Computed values

With HSE06 hybrid DFT, we obtain for SbPO4 [Cmcm] (remark: doubtful: it includes the strain energy of another functional's geometry) an E_form of -1.95 eV/atom.
With WC, we obtain for CsKTiF6 [P312] (remark: doubtful: it includes the strain energy of another functional's geometry) an E_form of -3.26 eV/atom.
With mBEEF, we obtain for Ag₂BGaS₄ [I-4] an E_form of -0.45 eV/atom.
With r2SCAN meta-GGA, we obtain for Si₄TaTi [C2/m] an E_form of -0.34 eV/atom.